rhombohedral ordered Sc$_{0.25}$In$_{0.5}$Al$_{0.25}$N (space group R3m, #160), $\mathrm{Ge_{Al}}$, 1 in 4 | PBEsol | theoretical largest energy gap near the Fermi level: 0.682 eV | theoretical gap between the highest occupied and lowest unoccupied levels: 0.000 eV
tetragonal CaRuNiSi$_2$ (space group I-4m2, #119), $\mathrm{Na_{Ca}}$, 1 in 5 | r2SCAN | D(E) averaged from about 0.4 eV below to about 0.4 eV above E$_F$: 0.394 states/eV per atom
Ca2ZnNAs (space group P21/m), (010) surface, 5.7 Å film | HSE06 | theoretical minimum vertical band gap: 1.593 eV
monoclinic Ta$_5$Nb$_2$MoC$_8$ (space group C2/m, #12), $\mathrm{W_{Nb}}$, 1 in 4 | GAM | D(E) averaged from about 0.4 eV below to about 0.4 eV above E$_F$: 0.346 states/eV per atom
ordered GaSe$_{0.5}$S$_{0.5}$, $\mathrm{Sb_{Se}}$ in a sheet, 1 in 8 | r2SCAN+D4 (remark: doubtful: it includes the strain energy of another functional's geometry) | energy of substitution: 2.49 eV
orthorhombic ordered BaS$_{0.2}$Se$_{0.8}$ (space group Immm, #71), (100) surface plane, 4.6 Å film | r2SCAN | γ$_{surf}$: 0.51 J m⁻²
monoclinic In$_3$Se$_2$S$_2$ (space group C2/m, #12), (001) surface plane, 6.6 Å film | r2SCAN | D(E) averaged from about 0.2 eV below to about 0.2 eV above E$_F$: 0.256 states/eV per atom
orthorhombic CaZr$_2$TeO$_8$ (space group Cmmm, #65), $\mathrm{Y_{Ca}}$, 1 in 4 | r2SCAN | a: 6.802 angstrom | cell length b: 6.907 angstrom | lattice constant c: 6.609 angstrom | ⟨d$_{NN}$⟩ (dopant site, 6-fold coordination): 2.245 angstrom | relative change in volume per atom: 0.959 %
Fr2ZnCdSbAs (space group Cm) | PET-MAD-S 1.6 (machine-learned potential) | polycrystalline shear modulus in the Voigt-Reuss-Hill approximation: 13.73 GPa | aggregate Young's modulus Y (VRH): 34.96 GPa | maximum zone-centre vibrational frequency of the computational cell: 213.0 1/cm | excess enthalpy over a mechanical mixture of P-6m2 Fr$_2$ZnCdAs$_2$ and P-6m2 Fr$_2$ZnCdSb$_2$: 4.044 meV per atom | ν$_{VRH}$: 0.273 | aggregate compressional wave velocity V$_P$: 2.684 km/s
tetragonal MoRh$_4$ (space group I4/m, #87), (110) surface plane, 12.8 Å film | WC | D(E) averaged from about 0.2 eV below to about 0.2 eV above E$_F$: 1.222 states/eV per atom
Ti3Cu4Si2 (space group P-62m), (10-10) surface, 5.2 Å film | r2SCAN | work function Φ: 3.71 eV
tetragonal Zr$_4$NbN$_4$ (space group I4/m, #87), (100) surface plane, 14.1 Å film | BLYP (remark: doubtful: it includes the strain energy of another functional's geometry) | γ$_{surf}$: 1.56 J m⁻²